DFT results

At the r2SCAN level, ScCr6Ge6 [No. 38] shows a density of 6.66 g/cm³, an energy above competing phases of -7 meV/atom, a cohesive energy of 3.88 eV/atom and a states at Fermi level of 0.29 per eV per atom. According to r²SCAN+rVV10, FePd4 [No. 87] has a density of 11.16 g/cm³, an energy above competing phases of 26 meV/atom, a cohesive energy of 4.66 eV/atom and a states at Fermi level of 0.81 per eV per atom. At the r²SCAN+rVV10 level, Cu2In2Te3S [No. 5] shows a density of 5.86 g/cm³, an energy above competing phases of 20 meV/atom and a cohesive energy of 3.41 eV/atom. According to r2SCAN, LiZr2N3 [Cmcm] has a density of 4.64 g/cm³, an energy above competing phases of 107 meV/atom and a cohesive energy of 6.14 eV/atom. At the rev-vdW-DF2 level, Ni2MnTe3 [No. 194] shows a density of 7.90 g/cm³, an energy above competing phases of 78 meV/atom and a states at Fermi level of 0.73 per eV per atom. According to r2SCAN, CaCrO3 [Pnma] has a density of 4.45 g/cm³, an energy above competing phases of 33 meV/atom and a cohesive energy of 5.50 eV/atom. At the r²SCAN+U level, GaV3O8 [No. 8] shows a density of 4.26 g/cm³ and an energy above competing phases of 32 meV/atom. According to r2SCAN, DyH2 [No. 225] has a density of 7.86 g/cm³ and a states at Fermi level of 0.209 per eV per atom. In experiments on it, the density is 7.76 g/cm³ (fluorite). At the r²SCAN+rVV10 level, Sc4Sb3S [No. 65] shows a density of 5.15 g/cm³, an energy above competing phases of 60 meV/atom, a cohesive energy of 4.85 eV/atom and a states at Fermi level of 0.29 per eV per atom. According to r2SCAN, YB3O6 [No. 72] has a density of 3.69 g/cm³, an energy above competing phases of 0 meV/atom and a cohesive energy of 6.94 eV/atom. At the r²SCAN+rVV10 level, Bi2WO6 [Pca21] shows a density of 9.59 g/cm³, an energy above competing phases of -51 meV/atom and a cohesive energy of 5.30 eV/atom. In experiments on it, the density is 9.5 g/cm³. At the r2SCAN level, NaNd(SO4)2 [No. 2] shows a density of 3.89 g/cm³ and an energy above competing phases of -29 meV/atom. As measured, it has a density of 3.85 g/cm³ (pycnometry). At the r2SCAN level, Hf3AlN [Cmcm] shows a density of 11.52 g/cm³, an energy above competing phases of -35 meV/atom, a cohesive energy of 6.55 eV/atom and a states at Fermi level of 0.46 per eV per atom. Measurements on Hf3AlN (phase not stated) find a density of 11.2 g/cm³ (ceramic). At the r²SCAN+U level, HfV3O9 [No. 14] shows a density of 4.42 g/cm³ and an energy above competing phases of 48 meV/atom. According to PBEsol, Hf24MnSi15 [No. 44] has a density of 11.23 g/cm³, an energy above competing phases of 35 meV/atom and a states at Fermi level of 0.68 per eV per atom. At the r2SCAN level, Ca2Ge [Pnma] shows a density of 3.04 g/cm³, an energy above competing phases of -74 meV/atom and a cohesive energy of 3.41 eV/atom. According to r2SCAN, Ti16C [No. 164] (no spin) has a density of 4.55 g/cm³, a cohesive energy of 4.96 eV/atom and a states at Fermi level of 0.668 per eV per atom. At the r2SCAN level, U2ScNi9 [No. 160] (no spin) shows a density of 10.99 g/cm³, a cohesive energy of 4.98 eV/atom and a states at Fermi level of 1.122 per eV per atom. According to r²SCAN+rVV10, AgCd7Sn8Sb8As8 [P1] has a density of 5.76 g/cm³, an energy above competing phases of 35 meV/atom, a cohesive energy of 2.80 eV/atom and a states at Fermi level of 0.22 per eV per atom. At the r2SCAN level, LuScRu2 [No. 225] shows a density of 10.17 g/cm³, an energy above competing phases of 7 meV/atom, a cohesive energy of 5.73 eV/atom and a states at Fermi level of 0.75 per eV per atom. According to r²SCAN+rVV10, Cs2AgHg2Br8 [No. 12] has a density of 5.38 g/cm³, an energy above competing phases of 17 meV/atom and a cohesive energy of 2.36 eV/atom. According to PBEsol, NbNiGe [No. 62] has a density of 8.91 g/cm³, an energy above competing phases of -101 meV/atom and a states at Fermi level of 0.59 per eV per atom. At the r2SCAN level, Bi3AsTe6 [R3m] shows a density of 7.04 g/cm³, an energy above competing phases of 26 meV/atom and a cohesive energy of 2.51 eV/atom. At the r²SCAN+rVV10 level, AgScS2 [R3m] shows a density of 4.38 g/cm³, an energy above competing phases of 10 meV/atom and a cohesive energy of 4.81 eV/atom. According to r2SCAN, Ca4LaO(BO3)3 [No. 8] has a density of 3.51 g/cm³, an energy above competing phases of 1 meV/atom and a cohesive energy of 6.51 eV/atom. At the r2SCAN level, HfNb3Al2C2 [P63/mmc] shows a density of 7.42 g/cm³, an energy above competing phases of 46 meV/atom, a cohesive energy of 6.65 eV/atom and a states at Fermi level of 0.31 per eV per atom. According to r2SCAN, RuGa3 [No. 136] has a density of 7.34 g/cm³, an energy above competing phases of -69 meV/atom and a cohesive energy of 4.10 eV/atom. At the r2SCAN level, Rb3GdBr6 [No. 15] shows a density of 3.88 g/cm³, an energy above competing phases of -9 meV/atom and a cohesive energy of 3.52 eV/atom. According to r2SCAN, NbO(AsO4) [P4/n] has a density of 4.67 g/cm³, an energy above competing phases of -49 meV/atom and a cohesive energy of 5.47 eV/atom. According to r²SCAN+rVV10, Ba16Sn7GeS32 [No. 1] has a density of 4.29 g/cm³, an energy above competing phases of 2 meV/atom and a cohesive energy of 4.59 eV/atom. According to r2SCAN, OII-HfO2 has a density of 11.76 g/cm³, an energy above competing phases of 116 meV/atom and a cohesive energy of 7.70 eV/atom. In experiments on HfO2 (phase not stated), the density is 10.108 g/cm³ (X-ray diffraction) and the cohesive energy is 7.98 eV per atom (atomization enthalpy at 298 K, from measured heats, thermochemical cycle). At the r2SCAN level, DyPt2Ge2 [I4/mmm] shows a density of 12.56 g/cm³, an energy above competing phases of 89 meV/atom and a states at Fermi level of 0.46 per eV per atom.